Calculated properties

formula & system & method & remark & work of cleaving inside the IrAl, leaving its interfacial layer attached [J/m²] \\
\hline
coincidence interface of IrAl(110) with O-terminated α-quartz SiO2(0001) & 10:6 lattice match, 0° rotation, strains of 1.4% and -0.6% in SiO$_{2}$ & PBEsol & not checked against measurements; an idealized interface; a lower structure may exist; the partner has distorted; the bare oxygen-rich face may have a lower form & 4.01 \\